When Mn2AlIn (space group P4/mmm) is calculated with RPA@PBEsol (remark: doubtful: it includes the strain energy of another functional's geometry), the energy of mixing from MnAl and MnIn in the P4/mmm structure is 80.87 meV/atom.